First-principles data

Formula, System, Method, Remark, "Energy cost of removal at the easiest site found, with any ligands abstracted from the surface [eV]"
"Si(110) capped by a monolayer of H, one on each topmost Si", "removal of one surface atom as SiH(g), lateral cell area of 1.25 nm²", RPBE//r²SCAN+rVV10, not checked against measurements; an upper bound, 5.36
"bare Cu(111) following chlorine adsorption, 1.5 × 10¹⁴ cm⁻² Cl added", "removal of one surface atom as Cu(g), lateral cell area of 0.66 nm²", rev-vdW-DF2//r²SCAN+rVV10, not checked against measurements; an upper bound, 4.17